- 4H-SiC, Ru_{i}, in the lowest-energy configuration along its migration path: DFT-r2SCAN (remark: a rival form or path lies close; not checked against measurements) Ω_rel at q = 0 19.4 Å^3
- monoclinic ZrO2, N_{i}, most stable configuration of each charge state: DFT-r2SCAN (remark: not checked against measurements) relaxation volume of the defect with charge +2, electron chemical potential at the VBM 4.0 Å^3, relaxation volume ΔV_rel of the +2 charge state, Fermi energy at the conduction band edge 4.3 Å^3
- C (Fd-3m, no. 227), Sc_{C}, most stable configuration of each charge state: DFT-HSE06 relaxation volume of the defect with charge -1, electron chemical potential at the VBM 13.6 Å^3, relaxation volume ΔV_rel of the -1 charge state, Fermi energy at the conduction band edge 12.8 Å^3, linear strain dependence of the formation energy under in-plane biaxial tension on (001), defect charge -1, Fermi level pinned at the valence band edge -703 meV/%, strain derivative of the defect formation energy under uniaxial tension along [110], charge state -1, Fermi level at the VBM -348 meV/%
- bixbyite In2O3, Zn_{In}, most stable configuration of each charge state: DFT-HSE06 (remark: not checked against measurements) relaxation volume of the defect with charge -1, electron chemical potential at the VBM -3.1 Å^3, relaxation volume ΔV_rel of the -1 charge state, Fermi energy at the conduction band edge -9.0 Å^3, linear strain dependence of the formation energy under in-plane biaxial tension on (001), defect charge -1, Fermi level pinned at the valence band edge 34 meV/%, strain derivative of the defect formation energy for uniaxial stress along [110] (tensile strain positive), charge state -1, E_F at the VBM, minimum over defect orientations 8 meV/%, formation energy change per unit tensile strain under [110] uniaxial stress, highest value over orientations, q = -1, E_F at the valence band maximum 15 meV/%
- HfO2 (Pca21, no. 29), La_{Hf}, most stable configuration of each charge state: DD-r2SCAN (remark: not checked against measurements) relaxation volume of the defect with charge -1, electron chemical potential at the VBM 14.4 Å^3, relaxation volume ΔV_rel of the -1 charge state, Fermi energy at the conduction band edge 12.6 Å^3, linear strain dependence of the formation energy under in-plane biaxial tension on (001), defect charge -1, Fermi level pinned at the valence band edge -292 meV/%, strain derivative of the defect formation energy under uniaxial tension along [100], charge state -1, Fermi level at the VBM -63 meV/%
- β-Si3N4 (P63/m), Al on Si's site next to interstitial O, in its lowest form at each charge: DD-r2SCAN (remark: not checked against measurements) Ω_rel at q = 0 6.7 Å^3
- periclase (MgO), (Vac_{O}–N_{O}) defect complex, most stable configuration of each charge state: DD-r2SCAN (remark: not checked against measurements) Ω_rel at q = 0 5.6 Å^3
- diamond cubic Si (Fd-3m, no. 227), (Vac_{Si}–C_{Si}) defect complex, in the lowest-energy configuration along its migration path: DFT-r2SCAN (remark: a rival form or path lies close; this method missed its lab check) Ω_rel at q = 0 -28.5 Å^3
- fcc Al, Vac_{Al}, in the lowest-energy configuration along its migration path: RPBE (remark: the same calculation in PBEsol missed its lab check) trace of the relaxation volume tensor -4.8 Å^3
- wurtzite ZnO (P63mc), N on O's site, in its lowest form at each charge: DFT-HSE06 (remark: not checked against measurements) relaxation volume of the defect with charge -1, electron chemical potential at the VBM 0.8 Å^3, relaxation volume ΔV_rel of the -1 charge state, Fermi energy at the conduction band edge -1.8 Å^3, linear strain dependence of the formation energy under in-plane biaxial tension on (001), defect charge -1, Fermi level pinned at the valence band edge 5 meV/%, strain derivative of the defect formation energy under uniaxial tension along [100], charge state -1, Fermi level at the VBM 1 meV/%
- Pd2Al3 (P-3m1), interstitial Al, in an open site, not as a dumbbell, lowest such form found: DFT-r2SCAN point-defect relaxation volume from a 135-site supercell calculation 6.2 Å^3, Bader charge on the interstitial Al atom 0.84 e
- rutile SnO2, Co_{i}, in the lowest-energy configuration along its migration path: DFT-PBEsol (remark: not checked against measurements) relaxation volume of the defect with charge +2, electron chemical potential at the VBM 8.7 Å^3, relaxation volume ΔV_rel of the +2 charge state, Fermi energy at the conduction band edge 25.9 Å^3
- fcc Rh, (Vac_{Rh}–Ga_{Rh}) defect complex, in the lowest-energy configuration along its migration path: DFT-PBEsol (remark: this method missed its lab check) trace of the relaxation volume tensor -4.3 Å^3
- Co (Fm-3m, no. 225), Zn_{Co}: RPBE (remark: this method missed its lab check) trace of the relaxation volume tensor 2.4 Å^3, formation energy sensitivity to equibiaxial tensile strain in the (111) plane, ∂E_form/∂ε -42 meV/%, formation energy change per unit tensile strain under [100] uniaxial stress -8 meV/%
- fcc Pt, C_{i}, in the lowest-energy configuration along its migration path: DFT-PBEsol (remark: this method missed its lab check) trace of the relaxation volume tensor 10.9 Å^3
- rock-salt TiN, (Vac_{N}–O_{N}) defect complex, in the lowest-energy configuration along its migration path: RPBE (remark: a rival form or path lies close; not checked against measurements) trace of the relaxation volume tensor 0.8 Å^3